HSE06 ΔSCF on r2SCAN+rVV10 geometries run on Si(100)-(2×1), with one OH and one H on each dimer, and every OH on the same side of the row, Si atom (in Cl4Si2; bonded to 3 Cl and Si) of the adsorbed product of the step O-H* + O-Si(SiCl3)Cl2* → (O)2Si(SiCl3)Cl* + HCl (earlier: Si2Cl6 binds at O-H and loses Cl as HCl; SiCl3 = trichlorosilyl), coverage 0.85 per nm² (remark: not checked against measurements; the surface is metastable, as it has a lower form; the product may have lower forms) finished: Si 2p3/2 binding energy shift relative to Si bonded to 3 Cl and Si in gas-phase Si₂Cl₆ = -1.76 eV
PBEsol ΔSCF on r2SCAN+rVV10 geometries run on (10-10)-oriented AlN whose outermost Al atoms each carry one NH₂ and whose outermost N atoms each carry one H, Si atom (in Cl3Si; bonded to 3 Cl, and to 2 N of the surface) of the adsorbed product of the step N-H* + SiCl4 → N-SiCl3* + HCl, surface concentration Γ = 1.08 nm⁻² (remark: not checked against measurements; the product may have lower forms) finished: Si 2p3/2 binding energy shift relative to Si bonded to 4 Cl in gas-phase SiCl₄ = -3.83 eV